* gas-phase dissociative ionization e⁻ + AsH2(iPr) → AsH(iPr) + H⁺ + 2 e⁻: ωB97M-V//ωB97X-D3(BJ) (remark: not checked against measurements) thermodynamic threshold energy at 0 K 16.52 eV